At the r²SCAN level, GdCd₄O(BO₃)₃ in Cm, #8 (remark: has imaginary modes) shows a phonon ω_min (imaginary modes negative) of -41 cm⁻¹, an upper limit of the phonon spectrum of 1344 cm⁻¹ and a frequency of the highest longitudinal optical (LO) mode at the Γ point of 1339 cm⁻¹.